Simulation summary

A 2D slab of HfVS<sub>4</sub> was studied in GGA-PBE, where its work function φ equals 5.9 eV.
Within GGA-PBEsol, a TaP<sub>4</sub>(001) slab (C2/c) (8.3 Å film) is found to have a work function φ of 5.0 eV.
a Ni<sub>2</sub>In<sub>3</sub>(0001) slab (P-3m1) (5.3 Å film) was studied in LDA, where its work function φ equals 4.7 eV.
Within GGA-PBE, a 2D slab of TaWS<sub>4</sub> is found to have a work function φ of 5.9 eV.
Within GGA-PBE, the (11-20) surface of ZrTiVN3 (P3m1) (7.6 Å film) is found to have a work function φ of 2.8 eV.
Within GGA-PBE, a CuZnS<sub>4</sub>(001) slab (P2<sub>1</sub>/c) (8.9 Å film) is found to have a work function φ of 5.2 eV.
Within r2SCAN+rVV10, a TiMoC(11-20) slab (P3m1) (6.0 Å film) is found to have a work function φ of 3.6 eV.
Within GGA-PBEsol, a film with its surfaces parallel to the (001) planes of Ag (about 8 Å thick, with Pt for the outermost Ag) is found to have a work function φ of 5.8 eV.
Within LDA, a NiAuSn<sub>8</sub>(010) slab (C222) (17.5 Å film) is found to have a work function φ of 4.2 eV.
a Cr<sub>3</sub>Se<sub>4</sub>(001) slab (C2/m) (11.2 Å film) was studied in GGA-PBEsol, where its work function φ equals 4.8 eV.
Within GGA-PBEsol, a SrCa(110) slab (P4/mmm) (8.6 Å film) is found to have a work function φ of 1.1 eV.
A 2D slab of NbMoSe<sub>4</sub> (Cm) (1 layer) was studied in vdW-DF-cx, where its work function φ equals 5.6 eV.